{"formula": "trigonal LaYO3", "sg": "P-3m1", "case": "(0001) plane strained biaxially by +0.8%", "xc": "PET-OMAD-S (machine-learned potential)", "energy relative to the unstrained cell [meV/atom]": 13.87, "mean in-plane stress, positive in tension [GPa]": 0.844}
{"formula": "orthorhombic HfSn3O8", "sg": "Amm2", "xc": "PBE", "calculated smallest direct gap [eV]": 1.666}